Calculated properties

| compound | system | theory | remark | ΔE of reaction with adsorbates at infinite separation [eV] |
|---|---|---|---|---|
| NH3* → NH2* + H* on Ru(0001) with 1.9 Me-amd per nm² | 1.59 nm² cell, Me-amd: N,N'-dimethylacetamidinate | optB88-vdW//rev-vdW-DF2 | not checked against measurements | -0.21 |